- tetragonal MoRh₅Zn₄ in P4/mmm: r2SCAN unscreened intraband plasma energy 6.01 eV, minimum Drude plasma frequency over polarization directions 4.77 eV, lowest volume plasmon energy Ep 20.06 eV, −Re(ε)/Im(ε) at a wavelength of 633 nm 0.15, solar absorptance αs (opaque) 35 %, visible transmittance T_vis at a film thickness of 10 nm 22 %
- monoclinic Sc₃Hf₂TaN₆ in C2/m: r2SCAN unscreened intraband plasma energy 5.85 eV, minimum Drude plasma frequency over polarization directions 5.31 eV, lowest volume plasmon energy Ep 2.71 eV, width of the transparent region above the plasmon frequency 0.00 eV, −Re(ε)/Im(ε) at a wavelength of 633 nm 3.6, solar absorptance αs (opaque) 26 %
- tetragonal Ca₂Pt₄InSn₃ in P-4m2: r2SCAN unscreened intraband plasma energy 4.67 eV, minimum Drude plasma frequency over polarization directions 2.99 eV, lowest volume plasmon energy Ep 12.11 eV, −Re(ε)/Im(ε) at a wavelength of 633 nm 0.71, solar absorptance αs (opaque) 34 %, visible transmittance T_vis at a film thickness of 10 nm 37 %
- tetragonal Ag₃SiTe₄ in I-42m: r²SCAN+rVV10 unscreened intraband plasma energy 2.52 eV, minimum Drude plasma frequency over polarization directions 2.43 eV, lowest volume plasmon energy Ep 13.62 eV, solar absorptance αs (opaque) 70 %, visible transmittance T_vis at a film thickness of 10 nm 63 %, hyperbolic window width 0.00 eV
- hexagonal ZrTiGa in P6₃/mmc: r2SCAN unscreened intraband plasma energy 3.60 eV, minimum Drude plasma frequency over polarization directions 3.02 eV, lowest volume plasmon energy Ep 16.73 eV, solar absorptance αs (opaque) 45 %, visible transmittance T_vis at a film thickness of 10 nm 22 %, hyperbolic window width 0.00 eV
- tetragonal ScMn₂Al in P4mm: r2SCAN unscreened intraband plasma energy 3.05 eV, minimum Drude plasma frequency over polarization directions 0.62 eV, lowest volume plasmon energy Ep 14.74 eV, −Re(ε)/Im(ε) at a wavelength of 633 nm 0.08, solar absorptance αs (opaque) 42 %, visible transmittance T_vis at a film thickness of 10 nm 22 %
- YMgSn in I4/mmm: r2SCAN unscreened intraband plasma energy 3.08 eV, minimum Drude plasma frequency over polarization directions 2.10 eV, lowest volume plasmon energy Ep 13.48 eV, solar absorptance αs (opaque) 51 %, visible transmittance T_vis at a film thickness of 10 nm 28 %, hyperbolic window width 0.00 eV
- 211 MAX phase Ti₂AlC: r2SCAN unscreened intraband plasma energy 3.96 eV, minimum Drude plasma frequency over polarization directions 2.20 eV, lowest volume plasmon energy Ep 16.83 eV, solar absorptance αs (opaque) 49 %, visible transmittance T_vis at a film thickness of 10 nm 29 %, hyperbolic window width 0.00 eV
- LaPd2Si in Cmcm: r2SCAN unscreened intraband plasma energy 4.02 eV, minimum Drude plasma frequency over polarization directions 2.97 eV, lowest volume plasmon energy Ep 13.26 eV, −Re(ε)/Im(ε) at a wavelength of 633 nm 0.03, solar absorptance αs (opaque) 45 %, visible transmittance T_vis at a film thickness of 10 nm 35 %
- orthorhombic BaSr₂Pt in Cmcm: r²SCAN+rVV10 unscreened intraband plasma energy 2.01 eV, minimum Drude plasma frequency over polarization directions 1.93 eV, lowest volume plasmon energy Ep 7.72 eV, −Re(ε)/Im(ε) at a wavelength of 633 nm 0.51, solar absorptance αs (opaque) 45 %, visible transmittance T_vis at a film thickness of 10 nm 49 %
- tetragonal MnNi₂Ir in I-4m2: r2SCAN unscreened intraband plasma energy 3.50 eV, minimum Drude plasma frequency over polarization directions 2.71 eV, lowest volume plasmon energy Ep 23.11 eV, −Re(ε)/Im(ε) at a wavelength of 633 nm 0.00, solar absorptance αs (opaque) 32 %, visible transmittance T_vis at a film thickness of 10 nm 12 %
- tetragonal BaPt₂ZnSn in I-4m2: r2SCAN unscreened intraband plasma energy 5.12 eV, minimum Drude plasma frequency over polarization directions 4.00 eV, lowest volume plasmon energy Ep 11.77 eV, −Re(ε)/Im(ε) at a wavelength of 633 nm 0.49, solar absorptance αs (opaque) 38 %, visible transmittance T_vis at a film thickness of 10 nm 37 %
- tetragonal LaNiCuGa₂ in P4/nmm: r2SCAN unscreened intraband plasma energy 4.41 eV, minimum Drude plasma frequency over polarization directions 3.37 eV, lowest volume plasmon energy Ep 13.35 eV, −Re(ε)/Im(ε) at a wavelength of 633 nm 0.40, solar absorptance αs (opaque) 37 %, visible transmittance T_vis at a film thickness of 10 nm 32 %
- cubic Fe₂CoGe in F-43m: r2SCAN unscreened intraband plasma energy 5.95 eV, lowest volume plasmon energy Ep 21.69 eV, −Re(ε)/Im(ε) at a wavelength of 633 nm 0.19, solar absorptance αs (opaque) 41 %, visible transmittance T_vis at a film thickness of 10 nm 19 %, avg. Im ε_inter for λ from 800 to 2500 nm 11
- monoclinic Sr₃Ag₂Ge₄ in C2/m: r2SCAN unscreened intraband plasma energy 2.99 eV, minimum Drude plasma frequency over polarization directions 1.74 eV, lowest volume plasmon energy Ep 12.26 eV, solar absorptance αs (opaque) 56 %, visible transmittance T_vis at a film thickness of 10 nm 34 %, hyperbolic window width 0.00 eV
- Pd6Cu5Sb in Cmmm: r2SCAN unscreened intraband plasma energy 5.03 eV, minimum Drude plasma frequency over polarization directions 4.41 eV, −Re(ε)/Im(ε) at a wavelength of 633 nm 0.36, solar absorptance αs (opaque) 35 %, visible transmittance T_vis at a film thickness of 10 nm 26 %, hyperbolic window width 0.00 eV
- hexagonal V₄SnGeN₂ in P-6m2: r2SCAN unscreened intraband plasma energy 3.31 eV, minimum Drude plasma frequency over polarization directions 1.91 eV, lowest volume plasmon energy Ep 16.60 eV, −Re(ε)/Im(ε) at a wavelength of 633 nm 0.07, solar absorptance αs (opaque) 44 %, visible transmittance T_vis at a film thickness of 10 nm 27 %
- orthorhombic La₂Ir₂Al in Immm: r2SCAN unscreened intraband plasma energy 3.52 eV, minimum Drude plasma frequency over polarization directions 2.69 eV, lowest volume plasmon energy Ep 12.48 eV, solar absorptance αs (opaque) 45 %, visible transmittance T_vis at a film thickness of 10 nm 30 %, hyperbolic window width 0.00 eV
- tetragonal Y₂IrPdC in P4/mmm: r2SCAN unscreened intraband plasma energy 4.80 eV, minimum Drude plasma frequency over polarization directions 3.67 eV, lowest volume plasmon energy Ep 7.97 eV, −Re(ε)/Im(ε) at a wavelength of 633 nm 0.04, solar absorptance αs (opaque) 47 %, visible transmittance T_vis at a film thickness of 10 nm 37 %
- trigonal YZr₃C₂S₂ in P3m1: r2SCAN unscreened intraband plasma energy 3.22 eV, minimum Drude plasma frequency over polarization directions 1.47 eV, lowest volume plasmon energy Ep 19.16 eV, solar absorptance αs (opaque) 53 %, visible transmittance T_vis at a film thickness of 10 nm 43 %, hyperbolic window width 0.15 eV
- tetragonal V₅Ru₄Ir in P4/mmm: r2SCAN unscreened intraband plasma energy 4.47 eV, minimum Drude plasma frequency over polarization directions 2.84 eV, lowest volume plasmon energy Ep 10.91 eV, solar absorptance αs (opaque) 36 %, visible transmittance T_vis at a film thickness of 10 nm 11 %, hyperbolic window width 0.00 eV
- tetragonal YPt₄Au₈ in I4/mmm: r2SCAN unscreened intraband plasma energy 4.40 eV, minimum Drude plasma frequency over polarization directions 3.90 eV, −Re(ε)/Im(ε) at a wavelength of 633 nm 0.17, solar absorptance αs (opaque) 38 %, visible transmittance T_vis at a film thickness of 10 nm 25 %, hyperbolic window width 0.00 eV
- tetragonal Ti₃Fe₅ in P4/mmm: r2SCAN unscreened intraband plasma energy 4.35 eV, minimum Drude plasma frequency over polarization directions 4.13 eV, lowest volume plasmon energy Ep 9.63 eV, solar absorptance αs (opaque) 44 %, visible transmittance T_vis at a film thickness of 10 nm 25 %, hyperbolic window width 0.00 eV
- tetragonal Ti₂Ta₂Ir in I4/mmm: r2SCAN unscreened intraband plasma energy 5.32 eV, minimum Drude plasma frequency over polarization directions 2.64 eV, lowest volume plasmon energy Ep 13.66 eV, −Re(ε)/Im(ε) at a wavelength of 633 nm 0.34, solar absorptance αs (opaque) 36 %, visible transmittance T_vis at a film thickness of 10 nm 22 %